LiCrSnF6 (space group P312) | r2SCAN+U | 3d-projected electron count per Cr site in the occupied bands 3.9 | Cr 3d-band center vs. VBM (occupied states) -2.70 eV | 5s-projected electron count per Sn site in the occupied bands 1.9 | Sn 5s-band center vs. VBM (occupied states) -3.35 eV | 5p-projected electron count per Sn site in the occupied bands 0.6 | Sn 5p-band center vs. VBM (occupied states) -5.17 eV